DFT results

With DFT-r2SCAN, we obtain for Y2ScZr [Amm2] a states at the Fermi level of 1.07 per eV per atom.

With DFT-r2SCAN, we obtain for ScFeGe2 [Pbam, No. 55] a states at the Fermi level of 0.44 per eV per atom.

With DFT-r2SCAN, we obtain for LaRhIn [C2/m, No. 12] a states at the Fermi level of 0.53 per eV per atom.

With DFT-r2SCAN, we obtain for La4SiN2 [Cmcm, No. 63] a states at the Fermi level of 0.53 per eV per atom.

Calculations on YRu2 [Fd-3m] with DFT-r2SCAN yield a states at the Fermi level of 0.86 per eV per atom.

Calculations on RbNa2MnI6 [P1, No. 1] with r2SCAN+U+rVV10 yield a states at the Fermi level of 0.052 per eV per atom.

Calculations on Zr3Ru4Sb [R-3m, No. 166] with DFT-r2SCAN yield a states at the Fermi level of 0.58 per eV per atom.

With r2SCAN+rVV10, we obtain for La8SiAs3Te4 [R-3m] a states at the Fermi level of 0.42 per eV per atom.

With DFT-r2SCAN, we obtain for Sr2MgGa4Ge3 [P-4m2, No. 115] a states at the Fermi level of 0.42 per eV per atom.

With r2SCAN+rVV10, we obtain for Ti2NbSe6 [C2/m, No. 12] a states at the Fermi level of 0.39 per eV per atom.

Calculations on La2CoPt3As4 [P-4m2, No. 115] with DFT-r2SCAN yield a states at the Fermi level of 0.21 per eV per atom.

With DFT-r2SCAN, we obtain for BaMg9In2 [I41/amd, No. 141] a states at the Fermi level of 0.45 per eV per atom.

Calculations on SrMg5In7 [Imm2, No. 44] with DFT-r2SCAN yield a states at the Fermi level of 0.35 per eV per atom.

With DFT-r2SCAN, we obtain for HfTiMn2 [P4/mmm] a states at the Fermi level of 1.12 per eV per atom.

With DFT-r2SCAN, we obtain for ScAuZn [P-6m2] a states at the Fermi level of 0.47 per eV per atom.

With DFT-r2SCAN, we obtain for Ta2Ni9Al [P4/mmm, No. 123] a states at the Fermi level of 0.62 per eV per atom.

Calculations on LaAg2Zn [Cmcm] with DFT-r2SCAN yield a states at the Fermi level of 0.68 per eV per atom.

Calculations on NbAgZn6 [P4/mmm, No. 123] with DFT-r2SCAN yield a states at the Fermi level of 0.40 per eV per atom.

With DFT-r2SCAN, we obtain for Co3GaSn5 [C2/m] a states at the Fermi level of 0.23 per eV per atom.

Calculations on MnFe2Te3 [P21/m] with r2SCAN+rVV10 yield a states at the Fermi level of 0.45 per eV per atom.

With DFT-r2SCAN, we obtain for Ag3Au8In2 [Cmmm] a states at the Fermi level of 0.29 per eV per atom.

Calculations on ordered Ta0.8Nb0.2Se2 [R3m, No. 160] with r2SCAN+rVV10 yield a states at the Fermi level of 0.44 per eV per atom.

With r2SCAN+rVV10, we obtain for Cs2HgI [Cmcm, No. 63] a states at the Fermi level of 0.45 per eV per atom.

Calculations on Sc3ZrN3 [I-43m, No. 217] with DFT-r2SCAN yield a states at the Fermi level of 0.35 per eV per atom.

With DFT-r2SCAN, we obtain for CaMg3Ag [Cmmm, No. 65] a states at the Fermi level of 0.46 per eV per atom.

Calculations on SbTe [Imm2, No. 44] with r2SCAN+rVV10 yield a states at the Fermi level of 0.039 per eV per atom.

With r2SCAN+U, we obtain for NiRhBO5 [P-1, No. 2] a states at the Fermi level of 0.25 per eV per atom.

With DFT-r2SCAN, we obtain for Y8In [I4/mmm, No. 139] a states at the Fermi level of 0.84 per eV per atom.

With DFT-r2SCAN, we obtain for Mn3FeN4 [I-42m, No. 121] a states at the Fermi level of 0.21 per eV per atom.

With DFT-r2SCAN, we obtain for Ca3MgCu3 [P21/m, No. 11] a states at the Fermi level of 0.55 per eV per atom.

Calculations on Hf3Zr3RhBi2 [P-62m, No. 189] with DFT-r2SCAN yield a states at the Fermi level of 0.60 per eV per atom.

With DFT-r2SCAN, we obtain for BaAg2Ga [R-3m, No. 166] a states at the Fermi level of 0.51 per eV per atom.